Simulation summary

- Ba₂TiSe₂S₂ in I4/mmm: DFT-HSE06 calculated band gap 0.47 eV
- MnPd2Te3 in C2/m: DFT-r2SCAN net moment 0.00 μB/atom
- Hf₄Fe₂Sn₅ in P2/m: DFT-r2SCAN electrons per atom (filled shells, Hf 5d) 3.2, band centre from the Fermi level (filled shells, Hf 5d) -2.57 eV, electrons per atom (filled shells, Fe 3d) 6.9, band centre from the Fermi level (filled shells, Fe 3d) -1.93 eV, electrons per atom (filled shells, Sn 5s) 1.4, band centre from the Fermi level (filled shells, Sn 5s) -7.96 eV
- NiPd₃Cu₄ in Immm: DFT-r2SCAN site moments (Ni) 0.70 μB